Calculated properties

Q: What does r2SCAN-D4//ωB97X-D3(BJ) give for the gas-phase dipolar dissociation e⁻ + AlH(NH3) → AlH⁻ + NH3⁺ + e⁻ (remark: not checked against measurements)?
A: The thermochemical threshold energy at 0 K is 10.11 eV.

Q: What does PBE0-D3(BJ)//ωB97X-D3(BJ) give for electron ionization of gaseous WF5(OH) with neutral loss of WF5 to leave OH⁺ and 2 free electrons (remark: not checked against measurements)?
A: The thermochemical threshold energy at 0 K is 17.01 eV.

Task: estimate the rev-vdW-DF2 result for the surface reaction CH2CHCHCH2O_ads → CH2CHCHCHO_ads + H_ads on single-crystal Ru(0001) (remark: this method missed its lab check).
Answer: activation barrier from the adsorbed reactant 0.48 eV

Task: estimate the HSE06 result for near-interface O vacancy in HfO2/Si(001) (1.0 Å into the amorphous HfO2 from interface 2, the lower (001) face of Si against HfO2, at a site bonded to 1 Hf + 1 Si) (remark: one site in one model; this method missed its lab check).
Answer: transition level above valence band of Si (+1/0) 0.04 eV, transition level below conduction band of Si (+1/0) 1.09 eV, transition level above valence band of amorphous HfO2 (+1/0) 2.87 eV and transition level below conduction band of amorphous HfO2 (+1/0) 2.68 eV

Task: estimate the ωB97M-V without VV10//ωB97X-D3(BJ) result for gaseous ZrCl4(py) (name: tetrachloro(pyridine)zirconium).
Answer: dipole moment 7.88 D

Task: estimate the rev-vdW-DF2 result for the reaction MoO(EtCp)* → MoO* + (EtCp)* on Mo(110) (remark: the saddle has no imaginary mode on a rigid slab).
Answer: Mo-C distance in the transition state (breaking bond) 2.86 Å, net Bader charge on the adsorbate in the transition state -1.82 e and zero-point correction to the forward barrier -0.05 eV

Q: What does RPBE//rev-vdW-DF2 give for dissociation of adsorbed SiF2N(CH3)2 into SiFN(CH3)2* and F* on Si-terminated NiSi2(111) (remark: not checked against measurements)?
A: The reaction energy (each species adsorbed separately) is -0.08 eV.

Task: estimate the ωB97M-V//ωB97X-D3(BJ) result for SiH2I2 + HI → SiHI3 + H2 (gas-phase protonolysis).
Answer: Eckart tunneling factor at the highest transition state (100 °C) 1.5, Eckart tunneling factor at the highest transition state (200 °C) 1.3, Eckart tunneling factor at the highest transition state (300 °C) 1.2 and Eckart tunneling factor at the highest transition state (400 °C) 1.1